DFT results

compound & space group & system & functional & result \\
\hline
MoRh3Zn2 & P4/mmm & (101) slab, 8.2-Å-thick slab & DFT-r2SCAN & nearest-neighbor distance averaged over all atoms 2.552 angstrom; z_max − z_min of the slab's atomic positions 7.417 angstrom; minimum interatomic distance 2.521 angstrom \\
Pb6Se5Te & Pmmm & neutral Te antisite on the Se site (Te(Se)) (site 3 of 3), vs. pure elements, 24 atoms/cell & DFT-r2SCAN & formation energy 0.37 eV \\